Compound & Case & Functional & Remark & Result \\
\hline
gas-phase reaction Ru(cymene)(tmm) → Ru(tmm) + cymene & cymene: p-cymene, tmm: trimethylenemethane & ωB97M-V//PBE0-D3(BJ) & not checked against measurements; unsure, as CCSD(T) disagrees & molar enthalpy of reaction at 298 K 295.0 kJ mol⁻¹ \\
densified a-SiO2 & one Ar atom, most stable site in a single supercell, center 2.98 Å from the nearest unperturbed host atom, shortest guest–host distance d(Ar–O) = 3.06 Å & PBE0-D3(BJ) on r²SCAN+rVV10 geometries & not checked against measurements; the glass is a bond-switching model & solution energy (relative to the free gas, negative if bound) -0.18 eV \\